First-principles data

fcc Cu symmetric tilt Σ5 (210)/[001] GB with Ta solute (one segregated atom for every 0.86 nm² of boundary) was studied in r2SCAN (remark: not checked against measurements), where its FS segregation energy with the solute in its most stable site on either fracture surface, substitutional site in bulk Cu as zero (negative = bound) equals -0.45 eV.